Computed values

Compound	Symmetry	Case	Functional	Remark	Result
TaF5 on the Si-terminated (10-12) surface of TaSi2 precovered with 7.9 Cl/nm²	-	lateral cell area: 1.53 nm²	rev-vdW-DF2	this method missed its lab check on clean surfaces; the surface itself rearranges; the layer rearranges into a lower form than its reference; may include a further rebuilding of the surface; it binds differently on the clean surface	change in adsorption energy from the clean surface (positive if weaker) 0.28 eV
otherwise clean AlSb(110)	-	reaction Cl* + H* → HCl(g) (recombinative desorption) at two top atoms that face each other across a trough (Al-Cl and Sb-H), 1.61 nm² cell	HSE06-D3(BJ)//r2SCAN+rVV10	not checked against measurements	reaction energy (to the separated products) 1.39 eV
silicon dangling bond back-bonded to three nitrogen atoms near the interface of Si3N4 on polar Al0.25Ga0.75N faces	-	5.1 Å into the amorphous Si3N4 from interface 2, the N face, (000-1), of Al0.25Ga0.75N against Si3N4, total charge 0, reaction: Si• + NH3 → Si-NH2 + H	r2SCAN+rVV10	one path at one site in one model; the bonds that change differ from those named; not checked against measurements	reverse barrier 0.23 eV
CF2 adsorbed on chlorinated α-Al2O3(0001), with 5.1 terminal Cl and 5.1 bridging OH per nm²	-	coverage 0.73 per nm², intact	r2SCAN+rVV10	not checked against measurements; at best metastable, as a reacted form is lower in r2SCAN+rVV10; a bond of the surface opens	adsorption energy (negative if bound) -0.79 eV
reaction Ni(Me-amd)2* → Ni(Me-amd)* + Me-amd* on Ni(111)	-	Me-amd: N,N'-dimethylacetamidinate	optB88-vdW//rev-vdW-DF2	this method puts whole depositions too far uphill	reaction energy (each species adsorbed separately) 0.16 eV
Mg at the coincidence boundary between Ru (0001) and trigonal α-quartz SiO2 (0001) terminated by O	-	one solute atom per 0.82 nm², with SiO2 strained -0.9% and -0.9% to fit a 13:4 surface-cell match at 13.9° rotation	RPBE	the same calculation in r2SCAN missed its lab check; an idealized interface, with no sites tried inside the SiO2; a lower, rearranged form isn't counted; the fracture surfaces are metastable; the bare oxygen-rich face may have a lower form	Rice-Wang change in the work of separation per solute atom (negative if embrittling) (solute on the Ru fracture surface) 1.59 eV
freestanding Hf0.5Zr0.5O2 membrane with (010) faces and 6 cation layers, derived from the polar oIII polymorph (Pca2_1)	-	polar axis c, Hf and Zr in alternate planes, 2×1 cell, bare, doped with 2 Gd for Hf and 1 O vacancy per 53 Å² cell, dopants in the second cation layer	r2SCAN on r2SCAN+rVV10 geometries	not checked against measurements; includes a move of the O vacancy to the surface	solution energy (taking up bixbyite Gd2O3 and giving off monoclinic HfO2) -0.079 eV per Gd; change on doping in the vacuum-level step (face near the dopants minus far face) -0.81 eV
N2H4* → 2 NH2* at an Rh(111) surface covered beforehand by 1.9 (EtCp) per square nanometre	-	lateral cell area: 1.57 nm²	rev-vdW-DF2	this method missed its lab check on clean surfaces' barriers	activation barrier from the adsorbed reactant 0.42 eV; reverse activation barrier from the separately adsorbed products 1.67 eV
α-cristobalite SiO2(101) with 2.4 OSiMe3 and 2.4 OH per nm²	-	O atom (in a molecule with no bond to the surface; bonded to C and Si; one of 3 alike) of intact adsorbed Si(nPr)(OMe)3, coverage 0.61 per nm²	r2SCAN ΔSCF on r2SCAN+rVV10 geometries	its lab check passed, but had no case like this; one of several forms of this termination	core-level O 1s binding energy (from the vacuum level of the adsorbate-free surface, calibrated to one measured line) 537.38 eV; core-level O 1s binding-energy shift (relative to the substrate's own line) 0.11 eV; initial-state part of the O 1s shift (relative to the substrate's own line) 0.08 eV; final-state (screening) part of the O 1s shift (relative to the substrate's own line) 0.03 eV
TaC	Fm-3m	Sn on Ta's site	RPBE on r2SCAN geometries	not checked against measurements	solution energy (against bulk Sn and bulk Ta) 5.58 eV
BN	F-43m	C on B's site next to O on N's site, charge +1, spin 1/2, about C3v symmetry	PBEsol on HSE06 geometries	-	net spin on all the B atoms 0.17 electrons; net spin on all the C atoms 0.61 electrons; net spin on all the N atoms 0.12 electrons; net spin on all the O atoms 0.09 electrons
wet-etch step in which F⁻, with NH4⁺ present, breaks the Si-Si bond of Si(OH)F-Si on an edge of a ten-atom silicon cluster terminated by H (cluster model of the (100) Si face), in aqueous solution	-	explicit solvation by 3 extra waters, 1 molar etchant in preassociated form, associative channel	ωB97M-V/C-PCM//B3LYP-D4	this method missed its lab check; the change with temperature is unreliable	log10 of the Eyring rate per bond in s⁻¹ (80 °C, 1 mol/L of preassociated etchant) 7.5
tantalum mononitride	P-6m2, No. 187	Cd diffusion via vacancies, substitutional on the Ta site, paired with V_Ta	r²SCAN	this method missed its lab check	activation energy of diffusion at a fixed vacancy concentration 2.94 eV
5L WS2 (AbA BaB AcA BaB AbA)	-	sites labeled bottom to top, uppercase for anions and lowercase for cations	rev-vdW-DF2	not checked against measurements; this method probably binds layers somewhat too strongly	interlayer binding energy (per interface) 22.71 meV/Å²
complex of Pt(CH3)2(CO)2 with Al(CH3)2Cl formed when Pt(CH3)Cl(CO)2 and Al(CH3)3 exchange ligands in the gas phase	-	in the singlet electronic state	PBE0-D3(BJ)//ωB97X-D3(BJ)	not checked against measurements	enthalpy at 298 K relative to the separated reactants -120.1 kJ/mol
Si(100)-(2×1), with one Cl on each dimer atom	-	recoil ejection of Si from the surface, kick along the outward normal to the Si atom, which has 4 Si-Si bonds to the surface and lies 3.15 Å below the highest atom, 1.18 nm² cell at 0 K	HSE06 on r2SCAN geometries	the same calculation in r2SCAN missed its lab check on differences between elements' cohesive energies	frozen-atom removal energy (to take neutral Si far away with every atom frozen) 9.05 eV